{"compound": "hydroxylated α-cristobalite SiO2(101) (single silanols, 4.9 OH/nm²)", "system": "C atom (in C4H12N, which has no bond to the surface; bonded to 3 H and C; one of 2 alike) of reacted HNEt2 (turned into C4H12N (with H from the slab, with no bond to the surface)), adsorbed at a surface density of 0.61 × 10¹⁴ per cm²", "method": "PBEsol ΔSCF on r2SCAN+rVV10 geometries", "remark": "its lab check passed, but had no case like this; other products may be lower", "BE(C 1s) relative to E_vac of the surface prior to adsorption (single-line experimental calibration) [eV]": 290.88}